With DFT (LDA), we obtain for a bilayer of BiTeBr (Te-Bi-Br from the bottom) on BiTeBr (Br-Bi-Te from the bottom) sliding from AcB CbA to AcB AcB stacking (sites labeled bottom to top, uppercase for anions and lowercase for cations) (remark: not checked against measurements) a lattice constant (fixed at the lone layer's) of 4.211 Å, a sliding barrier (out of AcB AcB stacking) of 50.60 meV per unit cell, a sliding barrier per area (out of AcB AcB stacking) of 3.296 meV/Å², a sliding barrier (out of AcB CbA stacking) of 13.40 meV per unit cell and a peak interlayer shear stress (out of AcB AcB stacking) of 651 MPa.

With DD-PBE0 on HSE06 geometries, we obtain for a defect pair of substitutional aluminum on the gallium site and substitutional manganese on the gallium site in hexagonal GaN (charge 0, spin 2, about Cs symmetry, nucleus: Ga with 4 N at 1.94 to 1.98 Å, 3.16 Å from the atom with the most spin) (remark: the isotropic part lacks core polarization) an isotropic ⁶⁹Ga hyperfine coupling a of 11.2 MHz and an axial ⁶⁹Ga hyperfine coupling b (A∥ = a + 2b) of 0.63 MHz.

Calculations on the aqueous conversion of [Sc(H3SiO4)2(H2O)4]⁺ (octahedral, singlet, ligand bound by 2 O, protonated at O ×6) to [Sc(H3SiO4)2(H2O)5]⁺ (pentagonal bipyramidal, singlet, ligand bound by 2 O, protonated at O ×6) (balanced by liquid water; ligand, in any protonation state: silicate) with ωB97M-V/SMD//B3LYP-D4 with 12 explicit outer waters and a learned potential's vibrations (remark: not checked against measurements; unsure by about 10 kJ/mol) yield a standard Gibbs energy change at 25 °C of 26.0 kJ/mol.

Calculations on a defect pair of substitutional vanadium on the silicon site and a carbon self-interstitial in 4H-SiC (4H polytype, charge 0, Cs symmetry, local vibrational mode: the 3rd highest of 3, mostly of atoms other than the defect's C, in a phonon gap) with RPBE at r²SCAN's lattice (remark: its lab check passed, but had no case like this) yield a harmonic wavenumber of 654 cm-1.

Calculations on a Ga vacancy near the interface of pseudomorphic Al0.5Ga0.5N on GaN(0001) (1.6 Å into the Al0.5Ga0.5N from interface 1, the Ga face, (0001), of GaN against Al0.5Ga0.5N, at a site bonded to 4 N) with DFT-HSE06 (remark: one site in one model; a metastable level; the defect moves or rebonds away from this site; a broken-symmetry spin state; this method missed its lab check; includes rebonding) yield a vertical level above valence band of GaN (charge +2 to +1) of 2.54 eV, a relaxation energy after the vertical transition (charge +2 to +1) of 1.93 eV and a mass-weighted displacement ΔQ between the charge states (+2/+1) of 10.6 amu^½ Å.

Calculations on interstitially incorporated Mo in amorphous CaMgSi2O6 (charge state +3, E_F at midgap, averaged over the lowest-energy site of each cell) with r²SCAN+rVV10 on r²SCAN geometries (remark: not checked against measurements; a learned potential made the glass) yield a solution energy (against bulk Mo) of 1.06 eV and a solution energy (against a free Mo atom) of -4.93 eV.

Calculations on decomposition of adsorbed RhCl(PF3)2 to adsorbed RhCl(PF3) and adsorbed PF3 on Rh(211) with 11.2 preadsorbed H atoms per nm² (in-plane cell area 1.78 nm²) with rev-vdW-DF2 (remark: an earlier saddle may be higher; a reactant or product has no intact minimum) yield a Rh-P distance in the transition state (breaking bond) of 3.74 Å, a magnitude of the transition state's imaginary frequency (rigid slab) of 42 cm-1 and a net Bader charge on the adsorbate in the transition state of -0.25 e.

With rev-vdW-DF2, we obtain for AbBcBbA BcCaCcB-stacked bilayer MoSi2N4 with parallel layer orientation (out-of-plane pressure of 8 GPa, stacking labeled bottom to top, anions in uppercase) (remark: not checked against measurements) a valence band maximum relative to the vacuum above of -5.011 eV and a conduction band minimum relative to the vacuum above of -3.759 eV.